DFT results

Crystal  Symmetry  Theory  Remark  Mixing energy relative to Y2SiTe and Y2SiS in the P4/mmm structure [meV per atom]
Y6Si3Te2S  C2/m  rSCAN  doubtful: it includes the strain energy of another functional's geometry  5.196